Crystal; Symmetry; Case; Functional; Result; measured
CuIn4; Pm-3m; -; HSEsol; calculated band gap 0.00 eV; -
Y3ZnAl3Si2; P-62m; -; PBEsol; bulk modulus B_0 90 GPa; -
33R-SiC; R3m; +0.5% biaxial strain in the (11-20) plane; PBEsol; "lattice parameter along the a axis 3.089 Å; c-axis lattice parameter 83.51 Å; density ρ 3.195 g/cm³; mean nearest-neighbor separation 1.888 Å; minimum first-shell coordination distance d_min of C 1.887 Å; first-shell C bond distance (max.) 1.902 Å"; "unstrained SiC (33R, R3m): a = 3.08, c = 83.1 Å; unstrained SiC (α (hexagonal), P63mc): density = 3.21 g/cm³"
tetragonal Ag₂O₅Se₂Sr₃Y₂; I4/mmm; -; SevenNet-l3i5 (machine-learned potential); E_f -2.29 eV/atom; -